DFT results

MACE-MPA-0 (machine-learned potential) predicts that AlGa₃Co₄ (space group R3̄m) has a lowest optical-branch frequency at the BZ center (negative for an imaginary mode) of 124.9 1/cm.